At the ωB97X-D3(BJ) level, gaseous CuEt⁺ (doublet, cation of: ethylcopper) shows a zero-point energy of 1.694 eV, a lowest harmonic wavenumber of 110 cm-1 and a highest harmonic wavenumber of 3181 cm-1.
According to transition-state theory on rev-vdW-DF2//r2SCAN+rVV10, tricarbonyl(2,3-dimethylbutadiene)ruthenium adsorbed on a full inhibitor layer of acetylacetone (enol) (bound by Hacac → C5H7O2* + ½ H2; 2.5 per nm²), less one molecule per cell, on clean ruthenium (0001) surface (in-plane cell area 1.57 nm²) (remark: not checked against measurements; it binds more strongly between the inhibitors; the inhibitors move aside, over an unknown barrier; with estimated vibrations) has a log10 of the rate constant of molecular desorption in s⁻¹ (150 °C) of 12.0.
According to BEEF-vdW on rescaled rev-vdW-DF2 geometries, Cu in place of one Si atom in the top plane of the Si-terminated tetragonal WSi2(112) surface (remark: the same calculation in rev-vdW-DF2 missed its lab check on pure metals) has a substitution energy (Cu taken from solid Cu, Si returned to solid Si) of 0.45 eV and a segregation energy (from the like site 4.4 Å deep, negative if this site is favored) of -1.15 eV.
According to rev-vdW-DF2, Ti(CH₃)(NH₂)Cl₃ on N/Ti-terminated TiN(100) (remark: this method missed its lab check) has a formation energy (against Ti(s), CH4(g), HCl(g), NH3(g) and H2(g)) of -6.91 eV.
At the r2SCAN+rVV10 level, the etch step *WOCl3 + *Cl → WOCl4(g) (the W is an adatom, and takes Cl from the terrace) on W(110) bearing 3.5 terrace Cl per nm² (1.13 nm² slab cell) (remark: not checked against measurements; the initial surface has a lower form) shows a reaction energy (to the separated products) of 5.94 eV.
According to r2SCAN+rVV10, the reaction AlCH3(g) + H* → AlH(CH3)* (insertion in a surface bond) at a surface Si atom at a step's edge on H-covered 4H-SiC(0001̄) surface with steps one bilayer high (in-plane supercell area 2.62 nm²) (remark: not checked against measurements) has an adsorption energy before reaction (negative if bound) of -0.49 eV and a reaction energy (from the separated reactants to the product) of -1.29 eV.
According to transition-state theory on optB88-vdW//r2SCAN+rVV10, the reaction Ru(EtCp)2 → Ru(EtCp)* + EtCp* (Ru(EtCp)2 = bis(ethylcyclopentadienyl)ruthenium) at a full inhibitor layer of 3-hexyne (bound by hexyne → C6H9* + ½ H2; 3.3 per nm²), less one molecule per cell, on clean molybdenum (110) surface (surface cell area 1.54 nm², p = 10 Pa) (remark: not checked against measurements; from a constrained structure, not a true saddle; the inhibitors move aside, over an unknown barrier; with estimated vibrations) has a log10 of the rate constant of the reaction from the adsorbed state in s⁻¹ (250 °C) of -3.1.
According to r2SCAN, a nitrogen interstitial in indium gallium zinc oxide (No. 10) (Ga and Zn ordered in rows, charge +3, C1 symmetry, atom: the defect's N, with 2 O and 1 In as neighbours) (remark: further local modes may be missing) has an on-site force constant (stiffest axis, with all other atoms held) of 58.0 eV/Å², an on-site force constant (middle axis, with all other atoms held) of 50.3 eV/Å² and an on-site force constant (softest axis, with all other atoms held) of 8.47 eV/Å².
According to B2GP-PLYP-D3(BJ)//ωB97X-D3(BJ), dissociative electron attachment to gas-phase O₂CH yielding HCO⁻ + O (parent molecule: the neutral radical of the formato ligand) (remark: not checked against measurements) has a thermochemical threshold energy at 0 K of 3.84 eV.
At the transition-state theory on r2SCAN+rVV10 level, H2 adsorbed on clean NiAl(110) (surface cell area 0.92 nm², p = 10 Pa) (remark: not checked against measurements) shows a log10 of the equilibrium fractional coverage by the intact molecule, ignoring reactions (250 °C) of -9.2.
According to transition-state theory on ωB97M-V//r2SCAN+rVV10, the reaction C11H19O2* + H* → Hthd at a full inhibitor layer of 2,2,6,6-tetramethyl-3,5-heptanedione (enol) (bound by Hthd + NH2* → C11H19O2* + NH3; 1.7 per nm²) on amorphous Si₃N₄ with surface densities of 4.3 NH₂ and 4.3 NH per nm² (in-plane cell area 1.16 nm²) (remark: r2SCAN+rVV10 missed its lab check on layers' densities and losses; its edge-sharing tetrahedra may be unusually reactive; no saddle was found; one patch of a glass that a learned potential made; the slab has a lower form) has a log10 of the net rate per site in s⁻¹, ignoring competing reactions (150 °C) of -30.6, a log10 of the net rate per site in s⁻¹, ignoring competing reactions (250 °C) of -21.2, a log10 of the net rate per site in s⁻¹, ignoring competing reactions (350 °C) of -14.8 and a log10 of the net rate per site in s⁻¹, ignoring competing reactions (450 °C) of -10.2.
According to HSE06-D3//r2SCAN+rVV10, ZnMe2 adsorbed on bare Ge(100), with buckled dimers (p(2×2)) (coverage 0.78 per nm², reacted: split into ZnCH3 (on Ge) and CH3 (on Ge), 1 Zn-C bond opened) (remark: the same calculation in r2SCAN+rVV10 missed its lab check; other products may be lower) has a reactive adsorption energy from the gas (negative if exothermic) of -2.10 eV.
At the harmonic transition-state theory on optB88-vdW//rev-vdW-DF2 level, the Ir(CH₂CHCH₂)(CO)₂* → Ir(CH₂CHCH₂)(CO)* + CO* step on the Si-terminated IrSi(011) surface, indexed with b < a < c (remark: the same calculation in rev-vdW-DF2 missed its lab check on barriers; the barrier may be too low, as DFT didn't follow the whole path) shows a log10 of the forward rate constant in s⁻¹ (200 °C) of 6.6, a log10 of the forward rate constant in s⁻¹ (300 °C) of 7.7, a log10 of the forward rate constant in s⁻¹ (400 °C) of 8.4 and a log10 of the backward rate constant in s⁻¹ (300 °C, per site at unit coverages) of 5.3.
At the RPBE//rev-vdW-DF2 level, the reaction Mo(cyclo[CCHCHCHCH])(Cp)* → Mo(Cp)* + cyclo[CCHCHCHCH]* on Si-terminated tetragonal MoSi2(112) shows an activation barrier from the adsorbed reactant of 0.21 eV.
According to HSE06, silicon adatom on free-standing monolayer hexagonal BN has a most stable charge with Fermi level in mid gap of 0.00 e, a highest stable charge of 1 e and a lowest stable charge of -1 e.
According to r2SCAN+rVV10, silicon-doped zinc blende Al₀.₆₇Sc₀.₃₃N, 6.25% of cation sites, with vacancy compensation on 2.08% of cation sites (zero stress, one Al₂₈Sc₁₆Si₃N₄₈ special quasirandom structure (SQS)) (remark: not checked against measurements) has an energy relative to the wurtzite phase of 101.4 meV per formula unit.
At the transition-state theory on HSE06-D3(BJ)//r2SCAN+rVV10 level, the reaction O-AlMe(OiPr)* + H2O → O-Al(OH)(OiPr)* + CH4 (co-reactant's ligand exchange; following O-H* + AlMe2(OiPr) → O-AlMe(OiPr)* + CH4; the grafted Al is bonded to one O and one OH of the surface) on α-cristobalite SiO₂(101) surface with a single-silanol density of 4.9 nm⁻² (in-plane supercell area 1.63 nm²) (remark: r2SCAN+rVV10 missed its lab check on barriers; a lower path may exist) shows a log10 of the rate of crossing the barrier in s⁻¹ (from the gas at 1 Torr, per free site, 100 °C) of -3.4, a log10 of the rate of crossing the barrier in s⁻¹ (from the gas at 1 Torr, per free site, 200 °C) of -2.3, a log10 of the rate of crossing the barrier in s⁻¹ (from the gas at 1 Torr, per free site, 300 °C) of -1.5, a log10 of the rate of crossing the barrier in s⁻¹ (from the gas at 1 Torr, per free site, 400 °C) of -1.0, a log10 of the rate constant of crossing the barrier in s⁻¹ (from the adsorbed state, 100 °C) of -3.3 and a log10 of the rate constant of crossing the barrier in s⁻¹ (from the adsorbed state, 200 °C) of 0.2.
At the transition-state theory on r2SCAN+rVV10 with PBEsol's prefactor level, a single Ni adatom on two layers of pseudomorphic Ni on Cu(111) (remark: not checked against measurements; the added element's arrangement is assumed) shows a rate per path of hopping in the easiest direction (25 °C) of 9.2e+10 s⁻¹.
According to ωB97M-V//r2SCAN+rVV10, the reaction Ge2H5* → GeH* + GeH4(g) (elimination from an adsorbed fragment; the group's GeH3 leaves with one of its own H atoms) at two bonded surface atoms (Si-Ge2H5 and Si-H) on H-covered Si(110) surface, apart from the reacting sites (in-plane supercell area 1.25 nm²) (remark: not checked against measurements) has an activation barrier of 1.66 eV, a reverse barrier (from the adsorbed products) of 0.30 eV and an overall barrier (largest rise from any state to a later one, desorption included) of 1.77 eV.
According to HSE06 on r2SCAN geometries, an O atom (bonded to 2 In and 1 Ga; 3.69 Å from the defect) at interstitial H (charge +1; as a hydroxyl; nearest metals Ga at 2.5 Å, In at 2.6 Å, Zn at 2.7 Å, Ga at 2.9 Å and Ga at 3.3 Å) in a-In–Ga–Zn–O with cation ratio In:Ga:Zn = 1:3:2 (remark: such values missed their lab check; a learned potential made the glass) has a quadrupole coupling C_Q of ¹⁷O of 4.87 MHz.
At the rev-vdW-DF2//r2SCAN+rVV10 level, the HCOOH/α-Al₂O₃(0001) adsorption system, fluorinated surface with 15.3 bridging fluorine atoms/nm² (coverage 0.73 × 10¹⁴ cm⁻², molecular state) (remark: not checked against measurements) shows an adsorption energy (negative if bound) of -0.21 eV.
According to r2SCAN, an O atom (bonded to 1 In, 1 Ga and 2 Zn; 2.52 Å from the defect) at an O vacancy (charge 0; the missing O was bonded to 2 In, 1 Ga and 1 Zn; nearest metals In at 1.6 Å, In at 2.0 Å, Zn at 2.5 Å, Ga at 2.8 Å and Zn at 3.6 Å) in amorphous In-Ga-Zn oxide (In:Ga:Zn = 5:1:3) (remark: not checked against measurements; a learned potential made the glass; with the core hole its sign may differ) has an initial-state O 1s binding-energy shift (relative to its element's mean in the defect-free film) of 0.56 eV and an initial-state O 1s binding-energy shift (relative to the same atom without the defect) of 0.29 eV.
According to B3LYP-D4/C-PCM with no outer waters, Zn(HO₂)(H₂O)₅⁺ (aq) (octahedral, singlet, ligand bound by 1 O, protonated at O; ligand, in any protonation state: peroxide) has a highest harmonic wavenumber of 3831 cm-1.
At the HSE06 on r2SCAN geometries level, a Ga atom (bonded to 4 O; 3.97 Å from the defect) at interstitial H (charge -1; as H on metal; nearest metals Zn at 1.6 Å, Zn at 1.7 Å, Ga at 2.3 Å, Zn at 2.8 Å and In at 3.1 Å) in a-In–Ga–Zn–O with cation ratio In:Ga:Zn = 1:3:6 (remark: such values missed their lab check; a learned potential made the glass; usually not the lowest form at this charge) shows a quadrupole coupling C_Q of ⁷¹Ga of -18.6 MHz.
According to r2SCAN-D4//ωB97X-D3(BJ), the gas-phase ion-pair formation e⁻ + TiCl3(OEt) → TiCl2(OEt)⁺ + Cl⁻ + e⁻ (remark: not checked against measurements) has a thermochemical threshold energy at 0 K of 8.47 eV.
At the PBE0-D3(BJ) on r2SCAN+rVV10 geometries level, the reaction Si-CH3 + H2S → Si-SH + CH4 of one molecule with one Si-CH3 bond in carbon-doped oxide (SiCOH) with two CH3 for every three Si (amorphous Si₂₇C₁₈O₄₅H₅₄ model) (one typical bond, r = 1.85 Å, θ(Si–C–X) = 108°/112°/113°, nearest neighbors of attacked Si: 3 O and 1 C, of leaving C: 3 H and 1 Si) (remark: the same calculation in r2SCAN+rVV10 missed its lab check on reaction energies; the glass is a bond-switching model) shows a reaction energy (from the free gas and the empty glass, with the by-product removed to the gas, negative if favourable) of -0.68 eV.
According to r2SCAN-D4/SMD//B3LYP-D4, the oxidation by H₂O₂(aq) combined with H₃O⁺ of the germanium-silicon bond in the GeH₂(SiH₃)-SiH₃ cluster used to model SiGe (one-step oxidation mechanism, with 3 additional explicit waters, etchant as a preformed complex at 1 M) (remark: this method missed its lab check) has a Gibbs energy of the reactant complex relative to the separated reactants (25 °C) of 27.1 kJ/mol, a Gibbs energy of the transition state relative to the separated reactants (Ge-O forms, Si-O forms, Ge-Si breaks, O-O breaks and 2 H transfers, 25 °C) of 84.1 kJ/mol and a Gibbs energy of the product complex relative to the separated reactants (25 °C) of -400.0 kJ/mol.
According to r2SCAN, elemental tantalum (No. 229) ([100] tensile test under a steady hydrostatic tensile preload of 2 GPa, otherwise free to deform, stress and strain zeroed after preloading) has a volume change (at 15% tensile strain) of 3.9 %, a volume change (at 16.4% tensile strain) of 4.2 %, a volume change (at 17.5% tensile strain) of 4.4 %, a volume change (at 18.1% tensile strain) of 4.4 %, a volume change (at 18.8% tensile strain) of 4.4 % and a volume change (at 20% tensile strain) of 4.5 %.
At the DD-RSH-CAM level, a nickel interstitial in ScAl₇N₈ (No. 8) (ordered alloy) (remark: a lower state may be missing; less sure for a partly filled d or f shell; this method missed its lab check) shows a transition level above valence band (+2/+1) of 3.21 eV, a transition level below conduction band (+2/+1) of 2.81 eV, a transition level above valence band (+1/0) of 4.75 eV, a transition level below conduction band (+1/0) of 1.26 eV, a transition level above valence band (0/-1) of 5.38 eV and a transition level below conduction band (0/-1) of 0.63 eV.
According to HSE06, an added Sb atom (bonded to 1 O at 1.96 Å and 2 Ge at 2.63 Å; at the Si0.75Ge0.25/SiO2 interface at the channel's lower face) at a Si dangling bond (backed by two Ge and one O) with Sb in place of the Si (charge 0; at the Si0.75Ge0.25/SiO2 interface at the channel's lower face) in a stack of HfO₂/SiO₂ on strained Si₀.₇₅Ge₀.₂₅(001) with the in-plane lattice constant of Si (remark: one small model of the interface; the alloy is an ordered stand-in) has an intrinsic-atomic-orbital (IAO) charge of Sb (ground state) of 0.64 e.
At the LAK on r2SCAN geometries level, an O atom (bonded to 1 In and 3 Zn; 2.99 Å from the defect) at an O vacancy holding one H (charge -1; as H on metal; the missing O was bonded to 4 In; nearest metals In at 1.9 Å, In at 2.2 Å, In at 2.3 Å, In at 2.7 Å and Zn at 2.9 Å) in amorphous ternary oxide containing indium and zinc in a mole ratio of 1 to 2 (remark: such values missed their lab check; a learned potential made the glass; it may ionize in a larger cell; metals trap two of the electrons, and in HSE06 such forms are almost never as stable as charge +1) shows a quadrupole coupling C_Q of ¹⁷O of -3.01 MHz.
According to scalar-relativistic PBE0, an isolated pair of neutral He and Ge atoms (lowest electronic state found, relative to the separate atoms) (remark: not checked against measurements) has an interaction energy (0.7 Å apart) of 54.39 eV, an interaction energy (0.8 Å apart) of 33.05 eV, an interaction energy (0.9 Å apart) of 20.30 eV, an interaction energy (1 Å apart) of 12.64 eV, an interaction energy (1.1 Å apart) of 8.007 eV and an interaction energy (1.2 Å apart) of 5.161 eV.